First-principles data

Q: What does HSE06 (relaxed in HSE06) give for vacant O site in amorphous In–Ga–Zn oxide (In:Ga:Zn = 3:1:2) (Fermi level at the conduction band minimum, against ½O2) (remark: a learned potential made the glass; not checked against measurements)?
A: The standard deviation over samples of the formation energy at the most stable site (charge +2) is 0.26 eV and the standard deviation over samples of the formation energy at the most stable site (charge 0) is 0.27 eV.

Task: estimate the HISS result for oxygen vacancy (V_O) in amorphous InGaZnO4 quenched at 270 K/ps (Fermi level at the conduction band minimum, against ½O2) (remark: a learned potential made the glass; not checked against measurements).
Answer: standard deviation over samples of the formation energy at the most stable site (charge +2) 0.32 eV and standard deviation over samples of the formation energy at the most stable site (charge 0) 0.25 eV

Task: estimate the DFT (r2SCAN) result for interstitial hydrogen in amorphous indium gallium oxide (In:Ga = 1:1) (Fermi level at the conduction band minimum, against ½H2) (remark: a learned potential made the glass; not checked against measurements).
Answer: standard deviation over samples of the formation energy at the most stable site (charge +1) 0.11 eV and standard deviation over samples of the formation energy at the most stable site (charge -1, counting only the hydride at -1) 0.17 eV

Q: What does DFT (r2SCAN) give for interstitial H in amorphous In-Ga-Zn-O with an In:Ga:Zn atomic ratio of 3:1:1 (Fermi level at the conduction band minimum, against ½H2) (remark: a learned potential made the glass; not checked against measurements)?
A: The standard deviation over samples of the formation energy at the most stable site (charge +1) is 0.12 eV and the standard deviation over samples of the formation energy at the most stable site (charge -1, counting only the hydride at -1) is 0.13 eV.

Q: What does DD-PBE0 give for interstitial H in amorphous Ga-Zn oxide (Ga:Zn = 5:1) (Fermi level at the conduction band minimum, against ½H2) (remark: a learned potential made the glass; not checked against measurements)?
A: The standard deviation over samples of the formation energy at the most stable site (charge +1) is 0.28 eV and the standard deviation over samples of the formation energy at the most stable site (charge -1, counting only the hydride at -1) is 0.18 eV.

Task: estimate the hybrid DFT (HSE06) result for vacant O site in amorphous In–Ga–Zn oxide (In:Ga:Zn = 4:2:3) (Fermi level at the conduction band minimum, against ½O2) (remark: a learned potential made the glass; not checked against measurements).
Answer: standard deviation over samples of the formation energy at the most stable site (charge +2) 0.12 eV and standard deviation over samples of the formation energy at the most stable site (charge 0) 0.23 eV

Q: What does DFT (r2SCAN) give for O vacancy in amorphous In–Zn–O with a cation ratio In:Zn of 1:1 (Fermi level at the conduction band minimum, against ½O2) (remark: a learned potential made the glass; not checked against measurements)?
A: The standard deviation over samples of the formation energy at the most stable site (charge +2) is 0.15 eV and the standard deviation over samples of the formation energy at the most stable site (charge 0) is 0.18 eV.

Task: estimate the HSE06 (relaxed in HSE06) result for O vacancy in amorphous Ga–Zn–O with a cation ratio Ga:Zn of 1:1 (Fermi level at the conduction band minimum, against ½O2) (remark: a learned potential made the glass; not checked against measurements).
Answer: standard deviation over samples of the formation energy at the most stable site (charge +2) 0.29 eV and standard deviation over samples of the formation energy at the most stable site (charge 0) 0.10 eV

Q: What does HISS give for interstitial H in amorphous In-Ga-Zn-O with an In:Ga:Zn atomic ratio of 2:3:1 (Fermi level at the conduction band minimum, against ½H2) (remark: a learned potential made the glass; not checked against measurements)?
A: The standard deviation over samples of the formation energy at the most stable site (charge +1) is 0.18 eV and the standard deviation over samples of the formation energy at the most stable site (charge -1, counting only the hydride at -1) is 0.25 eV.

Task: estimate the DFT (r2SCAN) result for vacant O site in amorphous In–Ga–Zn oxide (In:Ga:Zn = 3:2:1) (Fermi level at the conduction band minimum, against ½O2) (remark: a learned potential made the glass; not checked against measurements).
Answer: standard deviation over samples of the formation energy at the most stable site (charge +2) 0.24 eV and standard deviation over samples of the formation energy at the most stable site (charge 0) 0.35 eV

Task: estimate the DD-PBE0 result for O vacancy in amorphous In–Ga–O with a cation ratio In:Ga of 2:1 (Fermi level at the conduction band minimum, against ½O2) (remark: a learned potential made the glass; not checked against measurements).
Answer: standard deviation over samples of the formation energy at the most stable site (charge +2) 0.23 eV and standard deviation over samples of the formation energy at the most stable site (charge 0) 0.28 eV

Q: What does DD-PBE0 give for interstitial H in amorphous In-Ga-Zn-O with an In:Ga:Zn atomic ratio of 2:1:1 (Fermi level at the conduction band minimum, against ½H2) (remark: a learned potential made the glass; not checked against measurements)?
A: The standard deviation over samples of the formation energy at the most stable site (charge +1) is 0.15 eV and the standard deviation over samples of the formation energy at the most stable site (charge -1, counting only the hydride at -1) is 0.16 eV.

Q: What does hybrid DFT (HSE06) give for O vacancy in amorphous In–Zn–O with a cation ratio In:Zn of 5:1 (Fermi level at the conduction band minimum, against ½O2) (remark: a learned potential made the glass; not checked against measurements)?
A: The standard deviation over samples of the formation energy at the most stable site (charge +2) is 0.16 eV and the standard deviation over samples of the formation energy at the most stable site (charge 0) is 0.28 eV.

Q: What does HSE06 (relaxed in HSE06) give for an O vacancy in amorphous In-Ga-Zn oxide (In:Ga:Zn = 1:1:2) (Fermi level at the conduction band minimum, against ½O2) (remark: a learned potential made the glass; not checked against measurements)?
A: The standard deviation over samples of the formation energy at the most stable site (charge +2) is 0.25 eV and the standard deviation over samples of the formation energy at the most stable site (charge 0) is 0.18 eV.

Task: estimate the HSE06 (relaxed in HSE06) result for vacant O site in amorphous In–Ga–Zn oxide (In:Ga:Zn = 2:1:3) (Fermi level at the conduction band minimum, against ½O2) (remark: a learned potential made the glass; not checked against measurements).
Answer: standard deviation over samples of the formation energy at the most stable site (charge +2) 0.38 eV and standard deviation over samples of the formation energy at the most stable site (charge 0) 0.14 eV

Task: estimate the HISS result for an O vacancy in amorphous In-Ga-Zn oxide (In:Ga:Zn = 1:2:1) (Fermi level at the conduction band minimum, against ½O2) (remark: a learned potential made the glass; not checked against measurements).
Answer: standard deviation over samples of the formation energy at the most stable site (charge +2) 0.31 eV and standard deviation over samples of the formation energy at the most stable site (charge 0) 0.21 eV